Calculated properties

| crystal | space group | system | method | remark | highest power factor normalised by the relaxation time at room temperature [×10¹⁰ W/(m K² s)] | highest power factor normalised by the relaxation time at 600 K [×10¹⁰ W/(m K² s)] | highest power factor normalised by the relaxation time at 900 K [×10¹⁰ W/(m K² s)] |
|---|---|---|---|---|---|---|---|
| NbRhSi | Pnma | electrons | r2SCAN+SOC | The undoped crystal's own electrons and holes change the coefficient by 10 μV/K or more up to 10²¹ per cm³ at 300 K, up to 10²¹ at 600 K and up to 10²¹ at 900 K, and the second set's often at heavier doping and lower temperature too. Those values, of which some even have their sign reversed, hang on the overlap, and on giving electrons and holes the same relaxation time. HSE06 gives these bands no gap | 0.093 | 0.33 | 0.78 |